Simulation summary

Within PET-OMat-S (machine-learned potential), Fe3CoPdCu [P3m1] is found to have a formation energy per atom of 0.06 eV/atom.